Computed values

According to r2SCAN+rVV10, a full inhibitor layer of trichloro(propyl)silane (bound by Si(nPr)Cl3 → SiC3H7Cl* + 2 Cl*) on bare Ru(0001) (1.57 nm² cell, 1.3 molecules per nm²) (remark: the first product reacted further) has a work function Φ of 4.51 eV.

According to r2SCAN + T-matrix and Boltzmann transport, carbon in an interstitial position (C_i) in BN (F-43m) (q = +1, 1 unpaired spin, defect density 1e20 cm⁻³, without phonon-carrier scattering) (remark: this method missed its lab check on dopants that give free carriers; the defect's scattering is probably a little low; leaves out scattering by the defect's spin or reorientation) has a 300 K lattice thermal conductivity with phonon MFPs boundary-limited to 20 nm of 53.7 W/m·K, a 300 K lattice thermal conductivity with phonon MFPs boundary-limited to 100 nm of 125 W/m·K and a 300 K lattice thermal conductivity with phonon MFPs boundary-limited to 1000 nm of 228 W/m·K.

At the transition-state theory on RPBE with PBEsol's prefactor level, one adsorbed Cu atom on an Ir(110) substrate (remark: the same calculation in r2SCAN+rVV10 missed its lab check on barriers) shows a hopping rate per path in the second easiest direction at 25 °C of 0.00014 s⁻¹, a hopping rate per path in the second easiest direction at 100 °C of 0.28 s⁻¹, a hopping rate per path in the second easiest direction at 250 °C of 1600 s⁻¹ and a hopping rate per path in the second easiest direction at 400 °C of 190000 s⁻¹.

According to optB88-vdW//rev-vdW-DF2, the reaction NbH2(Cp)* → NbH2* + (Cp)* on Si-terminated NbSi2(10-12) (remark: the same calculation in rev-vdW-DF2 missed its lab check; the surface itself rearranges; the path may rise further; only an estimate, as no saddle converged; further bonds break past the saddle) has a forward barrier Ea,fwd, referenced to the adsorbed reactant of 3.21 eV.

At the RPBE + transition-state theory with a kT/h prefactor level, an O vacancy near the SiO2/strained-Si0.75Ge0.25(001) interface, strain set by Si (0.9 Å into the Si0.75Ge0.25 from interface 1, total charge 0, reaction: Si-Si + H2O → Si-OH + H-Si) (remark: one path at one site in one model; not checked against measurements) shows a log10 of the ZPE-corrected forward rate constant in s⁻¹ at 125 °C of 0.9, a log10 of the ZPE-corrected forward rate constant in s⁻¹ at 400 °C of 6.1, a log10(k_rev/s⁻¹) with zero-point energy correction at 125 °C of -4.7 and a log10(k_rev/s⁻¹) with zero-point energy correction at 400 °C of 2.7.

At the HSE06 on r2SCAN geometries level, an In atom (neighbours O at 2.06, 2.08, 2.18, 2.20 and 2.37 Å; nearest metal Zn at 3.25 Å; 4.43 Å from the defect) at an O vacancy (charge +1; the missing O was bonded to 2 In and 2 Ga; nearest metals Ga at 1.8 Å, Ga at 2.1 Å, In at 2.2 Å, In at 2.5 Å and Zn at 3.3 Å) in amorphous phase of In-Ga-Zn-O with 2:3:1 cation stoichiometry (remark: not checked against measurements; a learned potential made the glass; this method's Ga and In couplings were 30 to 70% too small in two measured radicals; the isotropic part lacks core polarization; this form is never the stable one in HSE06) shows a ¹¹⁵In isotropic hyperfine coupling constant of 119 MHz, a ¹¹⁵In A-tensor principal value (smallest by absolute value) of 115 MHz, a ¹¹⁵In A-tensor principal value (middle by absolute value) of 115 MHz and a principal value of A(¹¹⁵In) with the largest magnitude of 127 MHz.

At the ωB97M-V//ωB97X-D3(BJ) level, dissociative electron capture by LaS yielding La⁻ + S in the gas phase (remark: not checked against measurements; an atom's spin-orbit lowering may be too small) shows a thermochemical threshold Eth(0 K) of 5.39 eV.

According to RPBE-D3//r2SCAN+rVV10, HNMe2 adsorbed on amorphous SiO2 with 4.1 Si-CH3 per nm² (molecular adsorption, coverage 0.69 nm⁻²) (remark: not checked against measurements; one small patch, and a learned potential made the glass) has an adsorption energy (negative if bound) of -0.50 eV.

At the RPBE on r2SCAN geometries level, slip by 1/3[1-100] on the (0001) plane in Zr (P6_3/mmc) (εzz = +3% (z ∥ plane normal), enthalpy at the corresponding fixed σzz) (remark: not checked against measurements) shows a γ_usf with in-plane atomic positions held fixed and relaxation along the plane normal of 267 mJ/m² and a generalized stacking fault energy (GSFE) at the end of the slip path, relaxed only normal to the fault plane of 214 mJ/m².

According to LC-ωPBE-D3(BJ)/SMD//B3LYP-D4 with no outer waters and a literature proton hydration energy, the aqueous equilibrium [GeF4(OH)(H2O)]⁻ ⇌ [GeF4(OH)2]²⁻ + H⁺ (remark: the same calculation in ωB97M-V/SMD missed its lab check; the method's mean absolute error on like measurements is 4.1 log units) has a −log₁₀ Ka (T = 25 °C) of 8.1.

At the DFT (r2SCAN) level, the Ni vacancy on Ni-terminated δ-Ni2Si(100) (most stable bulk-truncated termination) (remark: this method missed its lab check on pure metals' adatoms) shows a hopping barrier along [010] of 1.08 eV and a diffusion activation energy Q = E_f + Em along [010], stoichiometric crystal at 300 °C of 1.23 eV.

According to DLPNO-CCSD(T)/CBS//B3LYP-D4 plus ωB97M-V/SMD solvation, the aqueous-phase reaction of F⁻ with SiH2(OH)–OSiH3 (HSQ cluster model) that breaks the Si–O bond (3 added explicit waters, c(etchant) = 1 mol/L, along the associative path) (remark: this method missed its lab check) has a G(reactant complex) − G(separated reactants) at 25 °C of 28.3 kJ/mol, a relative Gibbs energy of TS1 (Si-F formation, 25 °C, separated reactants taken as zero) of 50.7 kJ/mol, a free energy of the adduct intermediate relative to the isolated reactants at 25 °C of 24.5 kJ/mol and a relative free energy of the product complex (PC) at 25 °C, with the sum of the isolated reactants set to zero of 37.5 kJ/mol.

At the PW6B95-D3(BJ)//ωB97X-D3(BJ) level, the gas-phase protolysis Ga(CH3)3 + N2H4 → Ga(NH2NH)(CH3)2 + CH4 shows an enthalpy of reaction at 298 K of -67.6 kJ/mol.

According to DFT (r2SCAN), an unsupported Ø 1.33 nm nanowire with [0001] axial orientation, made of WC (P-6m2) (38 atoms per unit cell, composition W19C19, T = 300 K, transport along the wire axis) (remark: not checked against measurements; partly reconstructed from the ideal cut; magnetic here, unlike the bulk, perhaps spuriously; functionals differ widely on its moments; the k-mesh may miscount a channel) has a ballistic quantum conductance at ΔEF = -0.2 eV of 8.74 G₀, a ballistic quantum conductance at ΔEF = -0.1 eV of 8.41 G₀, a ballistic quantum conductance at ΔEF = +0.1 eV of 9.15 G₀ and a ballistic quantum conductance at ΔEF = +0.2 eV of 9.92 G₀.

According to ωB97M-V//ωB97X-D3(BJ), gaseous BiS⁻ (triplet, anion of: bismuth monosulfide) (remark: the singlet is spin-contaminated, so the true gap is probably about twice this) has a ΔE(triplet → singlet) excluding zero-point energy of 0.19 eV.

At the hybrid DFT (HSE06) level, interstitial H near the interface of amorphous ZrO2 on amorphous Al2O3 (2.2 Å into the amorphous Al2O3 from interface 1, bonded to 1 O at charge +1, bonded to 1 Al at charge -1) (remark: one site in one model; the H stays a proton, with its electrons on the stack's own atoms; this method missed its lab check) shows a Hubbard U of the defect level, U_eff, with q = 0 as the middle charge state of -1.38 eV.

At the transition-state theory on rev-vdW-DF2//r2SCAN+rVV10 level, the reaction [C2H3O2]* + AlMe2(OiPr) → Me* + [C2H3O2]AlMe(OiPr)* (AlMe2(OiPr) = isopropoxodimethylaluminium) at a full inhibitor layer of acetic acid (bound by AcOH + OH* → C2H3O2* + H2O; 5.4 per nm²) on amorphous Al2O3 with 7.2 OH per nm² (1.11 nm² cell, gas at 10 Pa) (remark: not checked against measurements; one patch of a glass that a learned potential made; the product can fall back, so it assumes a further step that takes 1 s; the reference layer relaxed to a lower form; the slab has a lower form; with estimated vibrations) shows a log10(net TOF / s⁻¹) at 150 °C, without competing reactions of -25.1, a log10(net TOF / s⁻¹) at 250 °C, without competing reactions of -23.9 and a log10(net TOF / s⁻¹) at 350 °C, without competing reactions of -23.1.

According to HSE06-D3(BJ)//r2SCAN+rVV10, the etch step (*Ge)2(*GeF)SiF + HF(g) → (*Ge)2SiF2 + *GeHF (HF breaking the Si-Ge dimer bond; Ge in place of three of the site's Si neighbours) on Si(100)-(2×1):F with one F on each dimer atom (cell area 1.18 nm²) (remark: not checked against measurements) has a pre-reaction adsorption energy, negative for a bound state of -0.35 eV and an E(product) − E(separated reactants) of -1.40 eV.

At the DFT (r2SCAN) level, N on O's site in amorphous InGaZnO4 (cooled at 270 K/ps) (charge -1, as a nitride ion, with N bonded to Ga at 1.86 Å, Ga at 1.92 Å, In at 2.10 Å, In at 2.19 Å) (remark: a learned potential made the glass) shows an ω_max of the defect (harmonic, host fixed) of 762 1/cm and a Bader charge on that N atom of -1.55 e.

At the RPBE//rev-vdW-DF2 level, the reaction TiCl3* → TiCl2* + Cl* on Si-terminated C54-TiSi2(111) (remark: the saddle has no imaginary mode on a rigid slab; an earlier saddle may be higher; the saddle is mainly another motion than the bond's breaking) shows a forward barrier Ea,fwd, referenced to the adsorbed reactant of 0.42 eV.

At the PBE0-D3(BJ)//ωB97X-D3(BJ) level, gaseous AsCl2(NHtBu) (name: (tert-butylamino)dichloroarsine) (remark: not checked against measurements; the ion is at best metastable) shows an adiabatic ionization potential of 8.47 eV.

At the ωB97M-V//ωB97X-D3(BJ) level, the gas-phase ion-pair formation e⁻ + MoO2Cl(OEt) → MoOCl(OEt)⁺ + O⁻ + e⁻ (remark: not checked against measurements) shows a thermochemical threshold Eth(0 K) of 12.75 eV.

At the ωB97M-V/SMD//B3LYP-D4 level, the oxidation of the Si-Si bond in the silicon cluster model Si(SiH3)F2-SiH3 by aqueous H2O2/HF (microsolvated by 3 additional waters, 1 M etchant with its components preassociated, oxidation via a stepwise route) (remark: this method missed its lab check; in ωB97M-V/SMD it lies below a neighboring minimum, so is no barrier from that side) shows a G_rel of the Si–O bond-forming, H-transfer transition state TS1 (25 °C, zero at separated reactants) of 37.3 kJ/mol.

At the HSE06 ΔSCF on r2SCAN geometries level, a Ga atom (neighbours O at 1.81, 1.84 and 1.91 Å; H at 1.59 Å; nearest metal Zn at 2.87 Å; 1.59 Å from the defect) at an O vacancy holding two H (charge 0; as two H on metals; the missing O was bonded to 2 Ga and 1 Zn; nearest metals Ga at 1.7 Å, Zn at 1.9 Å, Ga at 2.9 Å, Zn at 3.4 Å and Zn at 3.6 Å) in amorphous Ga-Zn mixed oxide with a molar Ga-to-Zn ratio of 1:5 (remark: not checked against measurements; a learned potential made the glass; includes a lasting rearrangement of the glass) shows a Ga 2p core-level shift (CLS) from the mean Ga binding energy in the pristine film of 0.13 eV.

At the scalar-relativistic r2SCAN level, an isolated pair of neutral He and Si atoms (lowest electronic state found, spin-unrestricted) shows a ⟨S^2⟩ at 0.25 Å separation of 2.01, a ⟨S^2⟩ at 0.3 Å separation of 2.02, a ⟨S^2⟩ at 0.35 Å separation of 2.02, a ⟨S^2⟩ at 0.4 Å separation of 2.03, a ⟨S^2⟩ at 0.45 Å separation of 2.04 and a ⟨S^2⟩ at 0.5 Å separation of 2.04.

At the HSE06-D3(BJ)//r2SCAN+rVV10 level, the reaction Al* + F* + Hhfac(g) → Al(hfac)* + HF(g) at a top Al atom (originally bonded to 3 N and 3 F) on AlN(0001), with three F for every four top Al atoms (1.33 nm² cell) (remark: not checked against measurements; the polar slab has an unscreened field) shows a reaction energy of ligand uptake of -1.81 eV.

According to RPBE//rev-vdW-DF2, AlH(CH3)(ads) → AlH(ads) + CH3(ads) on Al-terminated theta-CuAl2(001) has a forward barrier Ea,fwd, referenced to the adsorbed reactant of 0.66 eV.

According to scalar-relativistic r2SCAN, a two-atom system of uncharged F and Nb in free space (lab energies for Nb on stationary F, classical scattering off the repulsive wall of the lowest electronic state found) (remark: not checked against measurements) has a nuclear stopping cross section per target atom at a projectile energy of 589 eV of 446 eV Å², a nuclear stopping cross section per target atom at a projectile energy of 1767 eV of 821 eV Å², a nuclear stopping cross section per target atom at a projectile energy of 5890 eV of 1400 eV Å² and a nuclear stopping cross section per target atom at a projectile energy of 17671 eV of 1910 eV Å².

According to r2SCAN-D4//ωB97X-D3(BJ), the gas-phase ion-pair formation e⁻ + OsMe2 → OsMe⁺ + CH3⁻ + e⁻ (remark: not checked against measurements) has a thermochemical threshold Eth(0 K) of 10.63 eV.

According to DFT (PBEsol), the Σ17 (410)[001] symmetric tilt grain boundary in bcc Mo (remark: not checked against measurements) has a work of separation into two free surfaces of 4.95 J/m2.

According to transition-state theory on r2SCAN+rVV10, the reaction Al (second layer) + Ge (top layer) → Al (top layer) + Ge (second layer) (direct exchange between the top two layers; the two bonded atoms swap places directly, with no adatom or vacancy to help) on clean germanium-terminated silicon (001) surface, 2×1 (surface supercell of 2.36 nm²) (remark: not checked against measurements) has a decadic logarithm of the kinetic constant in 1/s for an intermediate crossing the barrier at 400 °C of 4.8, a decadic logarithm of the kinetic constant in 1/s for an intermediate crossing the barrier at 600 °C of 6.9, a decadic logarithm of the kinetic constant in 1/s for an intermediate crossing the barrier at 800 °C of 8.2 and a decadic logarithm of the kinetic constant in 1/s for an intermediate crossing the barrier at 1000 °C of 9.0.

At the DFT (r2SCAN) level, a Zn atom (bonded to 5 O; 2.65 Å from the defect) at an O vacancy (charge +2; the missing O was bonded to 2 In and 1 Ga; nearest metals In at 2.2 Å, Ga at 2.7 Å, Zn at 2.7 Å, In at 2.7 Å and Zn at 3.0 Å) in amorphous In-Ga-Zn oxide (In:Ga:Zn = 2:1:1) (remark: not checked against measurements; a learned potential made the glass; without the cell's charged background, about 0.2 eV higher per unit of positive charge; with the core hole its sign may differ) shows a Zn 1s binding energy shift without final-state effects, relative to the Zn average in the defect-free film of 0.40 eV and a defect-induced initial-state shift in the Zn 1s binding energy of the same atom of 0.23 eV.